DFT results

Compound  Symmetry  Method  Result  measured
HoNbB4  P6/mmm  DFT-r2SCAN  resistivity at 300 K of a square wire 8 nm wide in r2SCAN 22.1 μΩ cm  -
Al2 C6 Mg1 Si4 (0001) surface  P3̄m1, #164  DFT-r2SCAN  ionization potential 3.40 eV  -
Ba1 Cu2 Ge1 Se4  P3₁21, #152  r2SCAN+rVV10  density 5.51 g/cm³; energy above competing phases 10 meV/atom; cohesive energy 4.01 eV/atom  Ba1 Cu2 Ge1 Se4 (trigonal, P31): density = 5.462 g/cm³ (single crystal, from X-ray cell)
Cu1 H4 N1 O3 S1  R3̄, #148  r2SCAN+U  calculated least direct gap 4.38 eV  -